Computed values

Mg2Cd2HgSSe4 (space group Pm); PET-OMAD-S (machine-learned potential); bulk modulus: 50 GPa
CoCu3 (space group Pm-3m); MEAM (force field); bulk modulus: 152 GPa
CoNi3Si2 (space group P2_1/m); MACE-MPA-0 (machine-learned potential); bulk modulus: 193 GPa
In3AlGa2N6 (space group P31m); GFN1-xTB (tight binding); bulk modulus: 85 GPa
ordered Si0.5Sn0.375Ge0.125 (space group Fmm2); PET-OMat-S (machine-learned potential); bulk modulus: 57 GPa
ScV2N2Br (space group P-6m2); PBE; bulk modulus: 147 GPa
Na2AgCuI4 (space group P-42m); PET-MAD-S 1.6 (machine-learned potential); bulk modulus: 20 GPa
CoSnO3 (cobalt metastannate) (space group R3c); rigid-ion Morse (force field) (remark: not the ground state); bulk modulus: 174 GPa
PtNi2CuAl6 (space group P3m1); PET-OMat-S (machine-learned potential); bulk modulus: 127 GPa
Na4MgCdCl8 (space group P2/m); PBEsol; bulk modulus: 28 GPa
FePd (iron palladium) (space group R-3m); MEAM (force field); bulk modulus: 169 GPa
Al3P2As (space group Imm2); PBE; bulk modulus: 77 GPa
Cd8Zn4SeS7Te4 (space group P1); Stillinger-Weber (force field); bulk modulus: 61 GPa
In3Ga2P3As2 (space group Imm2); PET-OMAD-S (machine-learned potential); bulk modulus: 64 GPa
Zr3Ru3VSi2 (space group P-62m); PET-MAD-S 1.6 (machine-learned potential); bulk modulus: 175 GPa
MgGeN2 (space group P3m1); PET-OMat-S (machine-learned potential); bulk modulus: 125 GPa
VBGe2 (space group P3m1); PET-MAD-S 1.6 (machine-learned potential); bulk modulus: 79 GPa
Sc4AlInN6 (space group Cmmm); PET-OMAD-S (machine-learned potential); bulk modulus: 193 GPa
Cs5AgS3 (space group P-62m); PET-OMAD-S+D3(BJ) (machine-learned potential); bulk modulus: 16 GPa
V4Fe4BiSb3 (space group P-43m); r2SCAN; bulk modulus: 169 GPa
Al5P4As (space group R3m); PBE; bulk modulus: 79 GPa
ZnCd3TeSe2S (space group Cm); PET-OMAD-S (machine-learned potential); bulk modulus: 52 GPa
LaSn2Pb (space group P4/mmm); PBE; bulk modulus: 52 GPa
ordered In0.75Al0.25N (space group Pm); PET-OMAD-S (machine-learned potential); bulk modulus: 145 GPa